DFT results

Compound, Space group, System, Method, Result, lab value
magnesium tin oxide (Mg3SnO), Pm-3m, -, LDA, enthalpy of formation -1.25 eV per atom, -
EuCO3, R3m, P = 12 GPa, PBE, cell length a 5.042 Å; c-axis length 7.498 Å; density 6.397 g cm⁻³; average nearest-neighbor distance 1.531 Å; minimum distance from C to its nearest neighbors 1.294 Å; maximum first-shell bond length around carbon 1.294 Å, -
Ag3Li3I5Br, P3m1, -, SevenNet-l3i5 (machine-learned potential), lowest ω_opt(Γ) (< 0 if imaginary) -25.85 cm⁻¹, -
rock-salt SnTe, Fm-3m, -, TPSS, bulk elastic modulus 42 GPa, bulk modulus 42 GPa (rock-salt)
chalcopyrite AlAgTe2, -, -, LDA, theoretical band gap 1.10 eV, "band gap 2.27 eV (chalcopyrite, 300 K)"
Ag, -, -, PBEsol, cell length a 4.056 Å; density 10.73 g cm⁻³; average nearest-neighbor distance 2.868 Å, "a = 4.1 Å, density 10.5 g/cm³ (bulk)"
ordered Mg0.5Cd0.5S0.5Se0.5, P3m1, "(10-10) in-plane biaxial strain of -2.4%, no out-of-plane cell relaxation", r2SCAN, E_strain 11.39 meV/atom; avg. in-plane stress (+ = tension) -3.122 GPa, -
ordered In0.75Ga0.25Se0.75S0.25, P3m1, "(0001) biaxial strain, ε = -2.4%", PBE+D3(BJ), average volume per atom 26.3 Å3/atom, -